Calculated properties

compound & symmetry & functional & principal EFG component V$_{zz}$ at the Ir site [×10²¹ V/m²] & Ir-site field-gradient asymmetry parameter & magnitude of the Ir quadrupole coupling constant [MHz] & highest zero-field quadrupole resonance frequency of the Ir nuclei [MHz] \\
\hline
trigonal Cs$_{2}$LiIrCl$_{6}$ & P-3m1, no. 164 & r2SCAN+rVV10 & 0.54 & 0.00 & 10.7 & 5.37 \\